Calculated properties

r²SCAN ΔSCF on r²SCAN+rVV10 geometries run on adsorbate-free Si(100) with buckled Si-Si dimers in a p(2×2) arrangement, Cl atom (in Cl4Ta; bonded to Ta; one of 3 alike) of reacted TaCl5 (split into Cl4Ta (on Si) and Cl (on Si)), at a coverage of 0.85/nm² (remark: not checked against measurements; other products may be lower) finished: initial-state Cl 2p3/2 core-level shift vs. Cl bonded to Ta in gas-phase TaCl₅, averaged over 5 such atoms = 0.14 eV
r²SCAN+rVV10 run on adsorbate-free Rh(111), band of the rock of CH3 bonded to C (mixed with the C-C stretch of CH3 bonded to C; the 2nd highest in wavenumber of 3 such; one mode per cell) at the reacting site before the step Et* + H* → C2H6 (earlier: C2H6 dissociates at a bond to H), in-plane cell area of 1.0 nm² (remark: such values missed their lab check in r2SCAN+rVV10) finished: harmonic frequency = 972 cm-1, harmonic wavenumber with deuterium substituted for hydrogen = 741 cm-1
RPBE run on titanium nitride (TiN) (Fm3̄m, no. 225), ordered alloy with Cr substituting for 1 of 8 Ti atoms, neutral Ti7CrN8 cell of symmetry Fm-3m finished: average lattice parameter a referred to the host unit cell = 4.257 Å
r²SCAN + Kubo-Greenwood on PBEsol geometries run on amorphous Ti60C15N25, melt-quenched, atoms at rest (remark: this method missed its lab check on glasses; some light atoms bonded to each other; not fully relaxed; a learned potential made the glass) finished: residual electrical resistivity = 234 μΩ cm
optB88-vdW//rev-vdW-DF2 run on Al(CH3CH(CH2)CH3)2(MeCp) adsorbed on Al-terminated D023-ZrAl3(110) (remark: the same calculation in rev-vdW-DF2 missed its lab check) finished: adsorption energy (negative values indicate binding) = -1.42 eV, reaction energy of formation from solid aluminum, gaseous CH₄ and gaseous H₂ = 9.78 eV
DFT-r2SCAN run on hexagonal lanthanum oxide (P3̄m1, no. 164), (Si_La–V_O) defect complex, defect charge +1, O site with CN = 4, host d(O–La) = 2.37–2.45 Å finished: Bader charge of one O atom 2.1 Å from the defect center = -1.53 e, mean Bader charge on 2 O atoms at 2.5 Å from the defect centre = -1.55 e, Bader charge of one La atom 2.8 Å from the defect center = 2.06 e, mean Bader charge on 2 La atoms at 3.1 Å from the defect centre = 2.06 e, mean Bader charge on 4 O atoms at 3.3 Å from the defect centre = -1.39 e, Bader charge of one O atom 3.8 Å from the defect center = -1.44 e
DD-r²SCAN run on monoclinic HfO2 (P21/c), Ba on Hf's site next to interstitial Cu, in its lowest form at each charge (remark: the supercell may bias an open shell's anisotropy; not checked against measurements) finished: dE_f/dε for biaxial strain in the (001) plane, tension positive, q = 0 = -508 meV/%, slope of defect formation energy vs. axial tensile strain, uniaxial stress in the [100] direction, q = 0 = -252 meV/%
r²SCAN+rVV10 run on ZrO₂ in the antipolar Pbca structure with a cation-site Ti doping level of 12.5%, in-plane cell vectors of the polar phase's (001) plane scaled by +2% biaxial strain, own orientation of lowest energy, one special quasi-random Zr₂₈Ti₄O₆₄ cell (remark: not checked against measurements) finished: computed bandgap energy (counting any defect levels) = 3.28 eV
DFT-r2SCAN run on VN (P-6m2), Zn migration by the vacancy mechanism, on V's site, paired with a vacancy of V (remark: a structure wasn't relaxed in its final electronic state) finished: QTAIM (Bader) net atomic charge of Zn at the saddle point = 1.09 e, magnetic moment of Zn at the transition state = 0.06 μB, relaxation volume ΔV_rel at the transition state = 3.5 Å3, minimum Zn-N distance at the transition state = 2.09 Å, minimum Zn-V distance at the transition state = 2.61 Å
DD-RSH-CAM run on macedonite (lead titanate), Re_Ti finished: minimum Re–O interatomic distance in charge state 0 = 1.91 Å, distance of the Re atom from the lattice site, charge 0 = 0.29 Å
r²SCAN ΔSCF on r²SCAN+rVV10 geometries run on clean (1̄11) face of ZrO₂ in the monoclinic phase, C atom (in C2H5; bonded to 2 H and C, and to Zr of the surface; C-C 1.53 Å, C-surface Zr 2.39 Å) of the adsorbed product of the step ZnEt* → Zn* + Et* (earlier: ZnEt2 dissociates at its bond to Et), at a coverage of 0.75/nm² (remark: not checked against measurements; the product may have lower forms) finished: C 1s XPS binding-energy shift relative to C bonded to 3 H and C in gaseous diethylzinc (DEZ) = -2.27 eV, initial-state part of the C 1s shift (relative to C bonded to 3 H and C in gaseous ZnEt2) = 0.01 eV, final-state (screening) component of the C 1s core-level shift relative to C bonded to 3 H and one C neighbour in gaseous diethylzinc = -2.28 eV
r²SCAN on r²SCAN+rVV10 geometries run on Ge(100)-(2×1), with one OH and one H on each dimer, and every OH on the same side of the row, reacted SiHCl3 (split into Cl3HOSi (with OH from the slab, with no bond to the surface) and H (on Ge)), coverage 0.78 per nm² (remark: other products may be lower) finished: ΔVL on adsorption with respect to the adsorbate-free substrate = 0.19 eV
HISS run on interstitial H near the interface of GeO2 on Ge(110), 0.9 Å into the amorphous GeO2 from interface 2, bonded to 1 O at charge +1, bonded to 1 O at charge -1 (remark: one site in one model; a metastable level in HSE06; includes a wider rearrangement of the stack; the H stays a proton, with its electrons on the stack's own atoms; the same calculation in HSE06 missed its lab check) finished: Fermi energy relative to the Ge VBM at which charge states 0 and -1 are equally stable = 0.56 eV
r²SCAN+rVV10 run on (Gd, F) co-doped rutile TiO₂ with 1 Gd replacing Ti and 1 F replacing O in 16 formula units, most stable configuration found, cell and ions fully relaxed, Cm symmetry, ideal rutile axes (a ≤ b) (remark: this method missed its lab check; the rutile cell can't hold a distortion that may lower it; the cell is polar, so this may be a frozen ferroelectric's response; undoped rutile TiO2 comes out much too soft) finished: frequency of the soft mode polarized along a = 83 cm-1, soft phonon frequency for polarization along b = 83 cm-1, soft-mode frequency along the c axis = 65 cm-1, Δε_soft/ε_ion along a = 0.16, soft-mode fraction of the ionic dielectric tensor component ε_ion,bb = 0.14, relative contribution of the soft mode to the lattice dielectric constant along c = 0.39
DD-PBE0 on HSE06 geometries run on 2H-aluminum nitride, (B_Al–Ca_Al) defect complex, charge +1, spin 1, about C1 symmetry, nucleus: Al with 4 N at 1.86 to 1.91 Å, 4.52 Å from the atom with the most spin (remark: the isotropic part lacks core polarization) finished: isotropic hyperfine parameter a for ²⁷Al = -13.9 MHz, b(²⁷Al) = (A∥ − A_iso)/2 = 0.50 MHz
DFT-r2SCAN run on amorphous Ga-Zn mixed oxide with a molar Ga-to-Zn ratio of 1:1, Ga atom (bonded to 4 O; 3.15 Å from the defect) at an O vacancy (charge +2; the missing O was bonded to 1 Ga and 2 Zn; nearest metals Ga at 2.3 Å, Zn at 2.4 Å, Zn at 2.9 Å, Ga at 2.9 Å and Ga at 3.1 Å) (remark: not checked against measurements; a learned potential made the glass; without the cell's charged background, about 0.2 eV higher per unit of positive charge; with the core hole its sign may differ) finished: initial-state ΔBE(Ga 1s) vs. the Ga mean in the defect-free film = 0.46 eV, initial-state Ga 1s core-level binding energy shift relative to the same atom in the defect-free structure = 0.27 eV
DFT-r2SCAN run on an extra K atom in amorphous Ru80P20, relaxed from the largest voids, mean over sites (remark: a learned potential made the glass) finished: net Bader charge on K at the saddle point of the lowest-barrier jump = 0.60 e, volume assigned to potassium by Bader partitioning at the transition state of the lowest-activation-energy hop = 13.6 Å3, μ(K) at the saddle point, lowest-barrier hop = 0 μB, first-neighbor distance of K at the saddle of the hop with the lowest activation energy = 2.66 Å
rev-vdW-DF2 run on Re_6/h-BN monolayer, lowest-energy isomer identified, without surface reaction (remark: the same calculation in r2SCAN+rVV10 missed its lab check; a cluster changed between flat and heaped in this method; the flat form isn't level) finished: per-atom dissociation energy of the supported cluster into isolated adatoms = 4.48 eV, ΔE per atom relative to bulk metal = 3.41 eV, cohesive energy per atom of the adsorbed cluster, including its bonding to the surface, vs. free atoms (positive = bound) = 4.67 eV, ΔE of fission into supported clusters of size 4 and 2 = 8.16 eV, ΔE of fission into supported clusters of size 3 and 3 = 9.16 eV
HSE06 on r²SCAN geometries run on amorphous Ga-Zn mixed oxide with a molar Ga-to-Zn ratio of 2:1, O atom (bonded to 2 Ga and 1 Zn; 2.87 Å from the defect) at interstitial H (charge -1; as H on metal; nearest metals Zn at 1.7 Å, Zn at 1.7 Å, Ga at 2.5 Å, Ga at 3.1 Å and Ga at 3.3 Å) (remark: such values missed their lab check; a learned potential made the glass; usually not the lowest form at this charge; includes a lasting rearrangement of the glass) finished: ¹⁷O QCC (C_Q) = 6.29 MHz
RPBE on rescaled rev-vdW-DF2 geometries run on outward diffusion of P at the Al-terminated Al3Ti(110) surface, 1.4 P atoms/nm², from its most stable site 2.15 to 5 Å deep to that up to 2.15 Å deep (remark: not checked against measurements; metastable, as a structure with a displaced host atom lies over 1 eV lower; the saddle leads to a state with a displaced host atom; not the effective barrier, as the route passes a lower minimum that would trap the atom) finished: ETS − EIS without zero-point energy = 0.31 eV
harmonic transition-state theory on r²SCAN+rVV10//rev-vdW-DF2 run on reaction SiH3CH3* → CH3* + SiH3* on Si-terminated tetragonal MoSi2(112) precovered with 6.5 CH3 per nm², in-plane cell area 1.24 nm² (remark: the same calculation in rev-vdW-DF2 missed its lab check on clean surfaces' barriers; the layer has a lower arrangement that the search missed; the barrier may be far too high, as the path may not begin at the reactant's lowest pose; the surface itself rearranges; counts from the reactant's rearranged layer; the top may be too high, as its layer is in a higher form than the reactant's; may include a further rebuilding of the surface) finished: log10(reaction probability per collision from the gas) at 300 °C, site blocking by the layer ignored = -28.4
HSE06 on r²SCAN geometries run on amorphous Ga-Zn mixed oxide with a molar Ga-to-Zn ratio of 5:1, O atom (bonded to 3 Ga; 3.57 Å from the defect) at an O vacancy (charge 0; the missing O was bonded to 1 Ga and 2 Zn; nearest metals Ga at 1.5 Å, Zn at 1.6 Å, Zn at 2.5 Å, Ga at 3.2 Å and Ga at 3.5 Å) (remark: such values missed their lab check; a learned potential made the glass) finished: ¹⁷O QCC (C_Q) = 5.72 MHz
r²SCAN+rVV10 on rev-vdW-DF2 geometries run on bare rutile TiO2(110), ordered monolayer of the phosphonic acid C6H6F9O3P (R-PO(OH)2 → RPO3H* + H*, R = 1H,1H,2H,2H-perfluorohexyl, H* on a surface anion), 2.09 molecules per nm², 2 per cell (remark: this kind of calculation missed its lab check; sensitive to the slab's thickness; such changes were mostly too negative) finished: coating-induced work function change Δφ from the vacuum level shift under flat-band conditions = 0.01 eV
ωB97M-V/SMD//B3LYP-D4 run on the first transition state in the aqueous cleavage of the Si-N bond of Si(OH)3-NH2 (a cluster model of silicon nitride) by HF2⁻, 4 further explicit waters, etchant at 1 mol/L, associative path; at this point: Si-F forms finished: Wiberg bond index (WBI) for the Si-N bond to the departing group = 0.49, intrinsic atomic orbital (IAO) charge on the Si center = 1.90 e, charge of the departing N atom in the intrinsic atomic orbital basis = -0.78 e, bond order (Wiberg) of the nascent Si–F bond = 0.16